First-principles data

Sr3SiO (Pnma), (001) surface, ending in 2 Sr over Sr; r²SCAN+rVV10; surface formation energy 0.78 J/m^2